Simulation summary

When ordered La₂SbTe₀.₅S₀.₅ (Imma) is calculated with r2SCAN+rVV10, the centre of gravity of the occupied S 3p states with respect to the Fermi energy is -4.33 eV.